Computed values

Fe4Al11 [P-1] was studied in r²SCAN, where its K0 equals 135 GPa.
Within r²SCAN, CaRh3GaSi [P-6m2] is found to have a formation energy of -0.83 eV atom⁻¹.
Sc3Hf4Zr [Pmm2] was studied in r²SCAN, where its ωp equals 3.04 eV, its vF,rms equals 3.09 ×10⁵ m/s, its resistivity–mean free path product (ρλ) equals 17.4 ×10⁻¹⁶ Ω m², its lowest Drude plasma frequency equals 2.41 eV, its max. plasma freq. equals 3.89 eV and its electrical resistivity times electron mean free path (ρ·λ) for transport along the best axis equals 11.3 ×10⁻¹⁶ Ω m².
V6Fe7 [R-3m] was studied in r²SCAN, where its K0 equals 156 GPa.